Task: estimate the CCSD(T)//PBE0-D3(BJ) result for the gas-phase reaction TaH4 → TaH3 + H (remark: not checked against measurements; spin-orbit coupling is treated only roughly; the program warned about an electronic state).
Answer: bond dissociation enthalpy at 298 K 302.4 kJ mol⁻¹

Task: estimate the HSE06 ΔSCF on r2SCAN geometries result for vanadium on the Zn site in ZnO (charge +3, atom: Zn with 4 O at 1.92 to 2.23 Å, 3.3 Å from the defect) (remark: such values missed their lab check, which had only other elements).
Answer: binding-energy shift of the Zn 2p photoemission peak from its position in the defect-free material 1.57 eV

Q: What does r2SCAN ΔSCF on r2SCAN+rVV10 geometries give for an F atom (in F5W; bonded to W, and to Hf of the surface; F-W 2.10 Å, F-surface Hf 2.13 Å; one of 2 alike) of the adsorbed product of the step O-H* + WF6 → O-WF5* + HF on hydroxylated monoclinic HfO2(-111) surface (2.3 terminal OH/nm², 2.3 bridging OH/nm²) (0.76 nm⁻² coverage) (remark: not checked against measurements; the product may have lower forms)?
A: The chemical shift ΔEb of the fluorine 1s binding energy relative to fluorine bonded to tungsten in WF6 vapour is -3.52 eV, the F 1s initial-state shift vs. W-bound F in WF6(g) is -2.26 eV and the final-state relaxation contribution to the F 1s chemical shift from fluorine bonded to tungsten in the free WF6 molecule is -1.26 eV.

Q: What does r2SCAN-D4//ωB97X-D3(BJ) give for gaseous Mo(dmae)2 (name: bis(2-dimethylaminoethoxo)molybdenum) (remark: the singlet is spin-contaminated, so the true gap may differ much; a ground state's spin is unsure)?
A: The ΔE_elec(singlet − quintet) is 0.64 eV.

Task: estimate the LAK on r2SCAN geometries result for Si3Ge (P-4m2) with In on 1.56% of the Ge sites (1.9×10²⁰ cm⁻³) (ordered alloy, periodic array of neutral dopants, at the undoped r2SCAN lattice, no spin-orbit coupling) (remark: not checked against measurements).
Answer: free-hole-to-acceptor ratio p/NA 1

Q: What does ωB97X-D3(BJ) give for the product complex of the gas-phase reaction NH3 + Si(OCH3)(OSiH3)3 → Si(OH)(OSiH3)3 + CH3NH2 (singlet; second reactant: a molecular model of a methoxy group; surface modeled: silica)?
A: The H-N bond length (bond that breaks during the reaction) is 1.76 Å, the MBO(H–N) for the bond broken during the reaction is 0.12, the C-O bond length (bond that breaks during the reaction) is 3.40 Å, the MBO(C–O) for the bond broken during the reaction is 0.00, the r_H–O (bond formed during the reaction) is 1.00 Å and the Mayer bond order of the H–O bond formed in the reaction is 0.86.

Q: What does DFT (r2SCAN) give for the (310) surface of Ir (space group Fm-3m) (15.8 Å slab, with a stepped cut in a cell of 7.19 × 7.19 Å at 115°, for the Ir atom 1.55 Å below the outermost atom)?
A: The q_Bader is 0.01 e and the nearest-neighbour Ir-Ir distance is 2.584 Å.

Task: estimate the RPBE//rev-vdW-DF2 result for CH3N adsorbed on the W (110) facet (remark: the same calculation in rev-vdW-DF2 missed its lab check).
Answer: formation energy referenced to gas-phase CH4, NH3 and H2 -0.03 eV

Task: estimate the ωB97M-V//ωB97X-D3(BJ) result for the product complex of the vapor-phase ligand redistribution SiHCl3 + Al(CH3)3 → SiHCl2CH3 + Al(CH3)2Cl (in the singlet electronic state) (remark: not checked against measurements).
Answer: enthalpy relative to the separated reactants at 298 K -130.7 kJ mol⁻¹

Task: estimate the PBE0-D3(BJ) result for the gas-phase reaction Co(MeCp)(chd) + H2 → CoH(chd) + MeCpH (chd: 1,3-cyclohexadiene).
Answer: absolute value of the TS imaginary frequency 981 1/cm, H-H distance of the breaking bond at the TS 1.355 Å, RTS(Co-C) for bond breaking 2.215 Å, C-H distance of the forming bond at the TS 1.451 Å and Co-H distance of the forming bond at the TS 1.493 Å

Q: What does r2SCAN+rVV10 give for the perovskite polymorph of SmScO3 (relaxed to zero stress, Pnma symmetry, referred to the pseudocubic cell with a ≤ b ≤ c) (remark: not checked against measurements; from finite fields, so perhaps 2-3% low)?
A: The optical dielectric constant along the a axis is 4.33, the ε∞ (E ∥ b) is 4.56 and the electronic (ion-clamped) permittivity along c is 4.56.

Task: estimate the optB88-vdW//rev-vdW-DF2 result for SiICH2CHCH2* → SiCH2CHCH2* + I* on the Si-terminated NiSi2(111) surface (remark: not checked against measurements).
Answer: ΔE_rxn (species adsorbed separately) -0.05 eV

Task: estimate the HSE06+rVV10 on r2SCAN+rVV10 geometries result for one In atom on unsupported monolayer 1H-MoS2 with a 21.8° tilt boundary of pentagon-heptagon pairs, Mo-Mo bonded (remark: the same calculation in r2SCAN+rVV10 missed its lab check).
Answer: Eb at the lowest-energy site, relative to the free atom (positive = bound) 3.09 eV, transition-state energy relative to the isolated atom, for passage through the sheet -0.41 eV, energy at the global minimum site vs. adatom on the pristine sheet -1.60 eV and transition-state energy of through-layer migration, adatom on the pristine layer as reference 1.07 eV

Task: estimate the r2SCAN+rVV10//rev-vdW-DF2 result for solid W(C16H20)(Me)2 (C16H20 has SMILES CC(C)(c1ccc[cH-]1)C(C)(C)c1ccc[cH-]1) (molecular crystal, space group P21/c, 4 formula units per primitive cell) (remark: the same calculation in rev-vdW-DF2 missed its lab check on differences between like compounds).
Answer: static energy of sublimation ΔE_sub, phonons and molecular vibrations excluded 123.6 kJ mol⁻¹ and latent heat of sublimation at 298 K, estimated by subtracting 2RT from the static energy 118.7 kJ mol⁻¹

Task: estimate the LC-ωPBE-D3(BJ)/SMD//B3LYP-D4 result for the Si-O bond-breaking step in the wet etch of Si(OH)3-OHf(OH)3 (cluster model of Hf silicate) by aqueous F⁻ (3 additional explicit water molecules, 1 M etchant, associative mechanism) (remark: this method missed its lab check; the change with temperature is unreliable; the metal has fewer neighbors than in many solids, so may react far more easily than its film; the metal may hold too few waters; forms with a further bridge, which can be much lower, were left out).
Answer: common logarithm of the transition-state theory (TST) rate per bond per second in 1 molar etchant at 80 °C 3.2

Q: What does B2GP-PLYP-D3(BJ)//ωB97X-D3(BJ) give for gaseous SiH2(py) (name: dihydrido(pyridine)silicon) (remark: not checked against measurements)?
A: The vertical ionization potential is 6.87 eV, the adiabatic ionization energy is 6.28 eV, the vertical electron affinity EA_v is 0.28 eV, the adiabatic electron affinity EA_ad is 0.65 eV and the negative-ion vertical detachment energy is 0.89 eV.